First-principles data

Calculations on the (110) face of PbSbO2I in P2_1/m (11.0 Å film) with MS0 yield an ionization energy of 5.99 eV.
With HSE, we obtain for the (010) face of BaO6Cl2 in Fdd2 (10.0 Å film) an ionization energy of 8.15 eV.
With PBEsol+D3, we obtain for the (100) face of Zn2MgSe3 in I-4m2 (6.1 Å film) an ionization energy of 5.83 eV.
Calculations on the (10-11) face of hexalithium uranate (Li6UO6) in R-3m (5.2 Å film) with HISS+SOC yield an ionization energy of 6.09 eV.
With HSEsol, we obtain for the (110) surface of VO2 in Cmcm (14.0 Å film) (remark: doubtful: this k-mesh is coarse for a metal) an ionization energy of 5.03 eV.
With HSE, we obtain for the (100) face of calcium metaplumbate (CaPbO3) in Pnma (8.9 Å film) an ionization energy of 6.96 eV.
Calculations on the (001) face of LaSeO3F in P2_1/m (6.7 Å film) with r2SCAN+D3(BJ)-ATM yield an ionization energy of 6.11 eV.
Calculations on the (010) face of Ge3SSeTe in Cm (4.0 Å film) with GGA-PBEsol yield an ionization energy of 4.91 eV.
Calculations on the (100) surface of In2GaAs2Sb in I-4m2 (4.3 Å film) with GGA-PBEsol yield an ionization energy of 4.73 eV.
Calculations on the (10-10) surface of BaHfS3 in R-3c (8.1 Å film) with HSE yield an ionization energy of 6.67 eV.
With r²SCAN, we obtain for the (100) face of MgK2GeS4 in I-42m (11.4 Å film) an ionization energy of 6.33 eV.
With HSEsol, we obtain for the (100) face of Sn3Ge2Si in I-4m2 (8.6 Å film, hydrogen-capped) an ionization energy of 4.83 eV.
With r²SCAN, we obtain for the (11-20) face of Pb2K2AsSb in P3m1 (8.8 Å film) an ionization energy of 2.75 eV.
Calculations on the (001) face of CuSr2P2O8 in C2/m (12.6 Å film) with r²SCAN (remark: not the ground state) yield an ionization energy of 5.86 eV.
With PBEsol+D3, we obtain for the (010) face of ZnMgSe2 in Pmc2_1 (7.1 Å film) an ionization energy of 5.96 eV.
Calculations on the (110) face of Sn2Pb3SeTe4 in I4/mmm (12.6 Å film) with optB88-vdW yield an ionization energy of 4.54 eV.